r2SCAN+rVV10 run on Ca2CuZn (space group R3m, rhombohedral) finished: lightness in the CIE L*a*b* color space = 88, a* (CIELAB colour) = 2, b* value = 5, C* value in CIELAB color space = 5